First-principles data

Zn<sub>2</sub>In<sub>3</sub> (P-3m1)
functional: r2SCAN
density ρ: 6.885 g/cm^3
mean nearest-neighbour distance: 2.801 Å
lattice parameter a: 4.469 Å
c-axis lattice parameter: 6.628 Å
⟨d<sub>NN</sub>⟩ (Zn site, 11-fold coordination): 3.156 Å

SrCaCdTeO<sub>6</sub> (Cm)
functional: r2SCAN
density ρ: 5.750 g/cm^3
mean nearest-neighbour distance: 2.055 Å
lattice parameter a: 9.837 Å
b: 5.716 Å
c-axis lattice parameter: 5.762 Å
lattice angle β of the conventional cell: 124.3 degrees

Mg<sub>2</sub>TiAl (P4/mmm)
functional: r2SCAN
density ρ: 2.796 g/cm^3
mean nearest-neighbour distance: 2.891 Å
lattice parameter a: 4.088 Å
c-axis lattice parameter: 4.387 Å
⟨d<sub>NN</sub>⟩ (Al site, 12-fold coordination): 2.962 Å

BaO (P6<sub>3</sub>/mmc)
functional: r2SCAN
density ρ: 5.118 g/cm^3
mean nearest-neighbour distance: 2.620 Å
lattice parameter a: 4.539 Å
c-axis lattice parameter: 5.577 Å
⟨d<sub>NN</sub>⟩ (Ba site, 4-fold coordination): 2.662 Å
measured: BaO (halite type, Fm-3m): density = 6.02 g/cm³

TiSnO (P3m1)
functional: rVV10
density ρ: 5.264 g/cm^3
mean nearest-neighbour distance: 2.348 Å
lattice parameter a: 3.187 Å
c-axis lattice parameter: 6.549 Å
⟨d<sub>NN</sub>⟩ (Ti site, 3-fold coordination): 1.964 Å

Y<sub>2</sub>In<sub>2</sub>Se<sub>3</sub>S<sub>3</sub> (P1)
functional: r2SCAN
density ρ: 4.755 g/cm^3
mean nearest-neighbour distance: 2.611 Å
lattice parameter a: 6.859 Å
b: 6.952 Å
c-axis lattice parameter: 7.248 Å
average bond length from Se to its 4 closest atoms: 2.815 Å

ordered Ga<sub>0.6</sub>Al<sub>0.4</sub>As (I-4m2)
functional: r2SCAN
density ρ: 4.642 g/cm^3
mean nearest-neighbour distance: 2.455 Å
lattice parameter a: 4.013 Å
c-axis lattice parameter: 28.33 Å
⟨d<sub>NN</sub>⟩ (As site, 4-fold coordination): 2.456 Å

LaTiAu<sub>2</sub>Ga (I-4m2)
functional: r2SCAN
density ρ: 10.13 g/cm^3
mean nearest-neighbour distance: 2.786 Å
lattice parameter a: 4.187 Å
c-axis lattice parameter: 12.17 Å
⟨d<sub>NN</sub>⟩ (Au site, 5-fold coordination): 2.689 Å

V<sub>3</sub>AuCu (I4mm)
functional: r2SCAN
density ρ: 10.05 g/cm^3
mean nearest-neighbour distance: 2.582 Å
lattice parameter a: 3.069 Å
c-axis lattice parameter: 14.50 Å
⟨d<sub>NN</sub>⟩ (Au site, 14-fold coordination): 2.830 Å

ordered Ga<sub>0.4</sub>Al<sub>0.6</sub>N (R3m)
functional: r2SCAN
density ρ: 4.462 g/cm^3
mean nearest-neighbour distance: 1.903 Å
lattice parameter a: 3.126 Å
c-axis lattice parameter: 38.31 Å
⟨d<sub>NN</sub>⟩ (N site, 4-fold coordination): 1.915 Å

Mo<sub>3</sub>B<sub>4</sub> (Immm)
functional: r2SCAN
density ρ: 8.178 g/cm^3
mean nearest-neighbour distance: 2.025 Å
lattice parameter a: 3.072 Å
b: 3.150 Å
c-axis lattice parameter: 13.89 Å
average distance from the Mo site to its first coordination shell: 2.360 Å

Ta2PdRu5Si4 (I4/mmm)
functional: r2SCAN
density ρ: 10.98 g/cm^3
mean nearest-neighbour distance: 2.517 Å
lattice parameter a: 4.109 Å
c-axis lattice parameter: 19.45 Å
average bond length from Ru to its 13 closest atoms: 2.734 Å
average bond length from Pd to its 13 closest atoms: 2.730 Å

LiCuH (P4/mmm)
functional: r2SCAN
density ρ: 4.250 g/cm^3
mean nearest-neighbour distance: 1.914 Å
lattice parameter a: 2.599 Å
⟨d<sub>NN</sub>⟩ (Cu site, 4-fold coordination): 1.838 Å

ordered Sr<sub>0.75</sub>Ca<sub>0.25</sub>O (Pm-3m)
functional: r2SCAN
density ρ: 4.643 g/cm^3
mean nearest-neighbour distance: 2.541 Å
lattice parameter a: 5.082 Å
average bond length from Sr to its 6 closest atoms: 2.541 Å
average bond length from Ca to its 6 closest atoms: 2.541 Å

TiTa7 (P4/mmm)
functional: r2SCAN
density ρ: 15.24 g/cm^3
mean nearest-neighbour distance: 2.853 Å
lattice parameter a: 4.672 Å
c-axis lattice parameter: 6.564 Å
⟨d<sub>NN</sub>⟩ (Ta site, 8-fold coordination): 2.854 Å

PbZn4SSe4 (R3m)
functional: r2SCAN
density ρ: 5.515 g/cm^3
mean nearest-neighbour distance: 2.470 Å
lattice parameter a: 4.004 Å
c-axis lattice parameter: 53.14 Å
⟨d<sub>NN</sub>⟩ (Pb site, 4-fold coordination): 2.930 Å